{"compound": "ordered Cd0.25Zn0.75Se", "space_group": "Pmm2", "system": "neutral Se monovacancy (next to 1 Cd and 3 Zn), 32-atom cell", "method": "r2SCAN meta-GGA", "mean radial displacement of the defect's first coordination shell (positive outward) [Å]": -0.137, "largest host-atom relaxation distance [Å]": 0.975}
{"compound": "Mg3Zn8Sn", "space_group": "P3m1", "system": "neutral Sn antisite on the Mg site (next to 3 Mg, 1 Sn and 12 Zn), 36-atom cell", "method": "r2SCAN meta-GGA", "mean radial displacement of the defect's first coordination shell (positive outward) [Å]": 0.038, "largest host-atom relaxation distance [Å]": 0.070}
{"compound": "WCo4NiSi9", "space_group": "R3m", "system": "neutral Co vacancy (site 1 of 4), 45-atom cell", "method": "r2SCAN meta-GGA", "mean radial displacement of the defect's first coordination shell (positive outward) [Å]": -0.040, "largest host-atom relaxation distance [Å]": 0.051}
{"compound": "KInTe2", "space_group": "I4/mcm", "system": "neutral Te antisite on the In site, 32-atom cell", "method": "r2SCAN meta-GGA", "mean radial displacement of the defect's first coordination shell (positive outward) [Å]": 0.218, "largest host-atom relaxation distance [Å]": 0.259}
{"compound": "Y2AuZn3Ga4", "space_group": "P-4m2", "system": "neutral Ga monovacancy (site 3 of 3), 30-atom cell", "method": "r2SCAN meta-GGA", "mean radial displacement of the defect's first coordination shell (positive outward) [Å]": -0.530, "largest host-atom relaxation distance [Å]": 2.009}
{"compound": "Mg2Zn4SeTe5", "space_group": "P3m1", "system": "neutral Te monovacancy (site 4 of 5), 36-atom cell", "method": "r2SCAN meta-GGA", "mean radial displacement of the defect's first coordination shell (positive outward) [Å]": -0.087, "largest host-atom relaxation distance [Å]": 1.136}
{"compound": "Ta7Nb9", "space_group": "Pm-3m", "system": "neutral Ta vacancy (site 2 of 3), 32-atom cell", "method": "r2SCAN meta-GGA", "mean radial displacement of the defect's first coordination shell (positive outward) [Å]": -0.165, "largest host-atom relaxation distance [Å]": 0.167}
{"compound": "ZrPdSi", "space_group": "Pnma", "system": "neutral Si monovacancy, 24-atom cell", "method": "r2SCAN meta-GGA", "mean radial displacement of the defect's first coordination shell (positive outward) [Å]": -0.036, "largest host-atom relaxation distance [Å]": 0.100}
{"compound": "SrClBr", "space_group": "P4/nmm", "system": "neutral Cl monovacancy, 24-atom cell", "method": "r2SCAN meta-GGA", "mean radial displacement of the defect's first coordination shell (positive outward) [Å]": -0.003, "largest host-atom relaxation distance [Å]": 0.077}
{"compound": "TaWMo2S8", "space_group": "Pm", "system": "neutral S vacancy (site 4 of 8), 24-atom cell", "method": "r2SCAN+D3(BJ)", "mean radial displacement of the defect's first coordination shell (positive outward) [Å]": -0.026, "largest host-atom relaxation distance [Å]": 0.038}
{"compound": "La3AlO", "space_group": "Pm-3m", "system": "neutral Al-on-La antisite, 40-atom cell", "method": "r2SCAN meta-GGA", "mean radial displacement of the defect's first coordination shell (positive outward) [Å]": -0.027, "largest host-atom relaxation distance [Å]": 0.407}
{"compound": "Mo2ZnO4", "space_group": "P-1", "system": "neutral Mo monovacancy (site 2 of 2), 42-atom cell", "method": "r2SCAN meta-GGA", "mean radial displacement of the defect's first coordination shell (positive outward) [Å]": 0.057, "largest host-atom relaxation distance [Å]": 0.846}
{"compound": "K2MgSnTe4", "space_group": "I-42m", "system": "neutral Mg vacancy, 32-atom cell", "method": "r2SCAN meta-GGA", "mean radial displacement of the defect's first coordination shell (positive outward) [Å]": 0.040, "largest host-atom relaxation distance [Å]": 0.128}
{"compound": "TaRuCo2", "space_group": "I4/mmm", "system": "neutral Ru monovacancy, 32-atom cell", "method": "r2SCAN meta-GGA", "mean radial displacement of the defect's first coordination shell (positive outward) [Å]": -0.017, "largest host-atom relaxation distance [Å]": 0.104}
{"compound": "Ru2CoCu", "space_group": "P-6m2", "system": "neutral Ru antisite on the Cu site, 36-atom cell", "method": "DFT (PBEsol)", "mean radial displacement of the defect's first coordination shell (positive outward) [Å]": 0.006, "largest host-atom relaxation distance [Å]": 0.040}
{"compound": "TiV2MoN4", "space_group": "P3m1", "system": "neutral vanadium monovacancy (site 2 of 2), 32-atom cell", "method": "r2SCAN meta-GGA", "mean radial displacement of the defect's first coordination shell (positive outward) [Å]": 0.067, "largest host-atom relaxation distance [Å]": 0.172}
{"compound": "ordered Mg0.4Hg0.2Zn0.4Se", "space_group": "Cm", "system": "neutral Se monovacancy (next to 3 Hg and 1 Mg), 30-atom cell", "method": "r2SCAN meta-GGA", "mean radial displacement of the defect's first coordination shell (positive outward) [Å]": -0.448, "largest host-atom relaxation distance [Å]": 0.660}
{"compound": "Sn2Si6C7Ge", "space_group": "R3m", "system": "neutral Ge antisite on the C site (site 7 of 7), 48-atom cell", "method": "r2SCAN meta-GGA", "mean radial displacement of the defect's first coordination shell (positive outward) [Å]": 0.307, "largest host-atom relaxation distance [Å]": 0.511}
{"compound": "TiIr5", "space_group": "Cmmm", "system": "neutral Ir antisite on the Ti site, 36-atom cell", "method": "r2SCAN meta-GGA", "mean radial displacement of the defect's first coordination shell (positive outward) [Å]": -0.001, "largest host-atom relaxation distance [Å]": 0.044}
{"compound": "ordered ZnSe0.125Te0.875", "space_group": "Cm", "system": "neutral Zn monovacancy (site 2 of 6), 32-atom cell", "method": "r2SCAN meta-GGA", "mean radial displacement of the defect's first coordination shell (positive outward) [Å]": -0.114, "largest host-atom relaxation distance [Å]": 0.207}
{"compound": "Hf2Cr3Ir", "space_group": "P63/mmc", "system": "neutral Hf monovacancy, 36-atom cell", "method": "r2SCAN meta-GGA", "mean radial displacement of the defect's first coordination shell (positive outward) [Å]": -0.018, "largest host-atom relaxation distance [Å]": 0.196}
{"compound": "Zr5P2Se4", "space_group": "C2/m", "system": "neutral P-on-Zr antisite (site 3 of 3), 33-atom cell", "method": "r2SCAN+D3(BJ)", "mean radial displacement of the defect's first coordination shell (positive outward) [Å]": -0.065, "largest host-atom relaxation distance [Å]": 0.109}
{"compound": "Ta2Ge", "space_group": "I4/mcm", "system": "neutral Ge monovacancy, 24-atom cell", "method": "r2SCAN meta-GGA", "mean radial displacement of the defect's first coordination shell (positive outward) [Å]": -0.110, "largest host-atom relaxation distance [Å]": 0.141}
{"compound": "HgZn2Te3", "space_group": "Cm", "system": "neutral Zn monovacancy, 30-atom cell", "method": "r2SCAN meta-GGA", "mean radial displacement of the defect's first coordination shell (positive outward) [Å]": -0.148, "largest host-atom relaxation distance [Å]": 0.189}